Computed values

perovskite-phase SrTiO3 with Na occupying 1 of the Sr sites and Nb occupying 1 of the Ti sites in 8 formula units, one special quasirandom structure, stress-free / GGA-PBEsol (remark: not checked against measurements) / energy relative to 0.875 perovskite SrTiO3 + 0.125 perovskite NaNbO3 24.4 meV per formula unit